First-principles data

According to r2SCAN, cubic W-Mo compound WMo3 (space group Fm-3m, No. 225) has a length of lattice vector a of 6.318 Å, a mass per unit volume of 12.43 g cm⁻³, an average nearest-neighbor distance of 2.736 Å and a mean bond length at the Mo site for 8-fold coordination of 2.736 Å. At the HSE06 level, a vanadium-on-strontium substitution in tetragonal SrTiO3 (1 in 8) shows a calculated gap between the highest occupied and lowest unoccupied levels of 1.437 eV and a total magnetization of the cell of 3 μB. At the PBEsol level, a neutral oxygen-site vacancy in cubic copper tin oxide Cu6SnO8 (space group Fm-3m, No. 225) (30-atom cell) shows a density of states within about 0.4 eV of the Fermi energy of 0.445 states/eV per atom. According to r2SCAN, Bi4Se4ICl3 (space group Pm) has an effective mass of electrons of 0.41 m_e. At the HSE06 level, SrCo2O3 (space group Cmmm) shows a magnetic moment of 0.33 μB per atom. According to PBEsol, the (001) surface plane of orthorhombic Ca-Sn-Bi compound CaSn2Bi2 (space group Cmcm, No. 63) (9.2 Å film) has a workfunction of 3.78 eV. At the rMS-RPBEl level, a slab cut parallel to the (001) plane of Pt-Ni-Al compound Pt6Ni2Al (about 8 Å thick (on the ordered crystal's own axes), with Ir for the outermost Pt) shows a density of states within about 0.2 eV of the Fermi energy of 1.276 states/eV per atom, a spin polarization near the Fermi level of -25.79 % and a largest single-site spin moment (m_max) of 0.600 μB. According to B3LYP, trigonal TiSn2S2Se4 (space group P-3m1, No. 164) has a calculated widest band gap in the vicinity of the Fermi level of 1.048 eV and a calculated gap between the highest occupied and lowest unoccupied levels of 1.048 eV.